First-principles data

[r2SCAN meta-GGA] trimanganese dinitride(0001) slab (R-3c), slab thickness = 6.8 Å: density of states N(E) averaged over approximately EF ± 0.2 eV = 0.489 states/eV per atom, spin polarization around the Fermi energy = 36.24 %
[r2SCAN+rVV10] ordered Ba0.25Sr0.75S (P4/mmm), neutral V_Sr defect (site 2 of 2), 32-site supercell (remark: doubtful: the moment doesn't fit the electron count, so bands are partly filled on this k-mesh): cell spin magnetic moment = 1.779 μ_B, highest spin magnetic moment among all atomic sites = 0.257 μ_B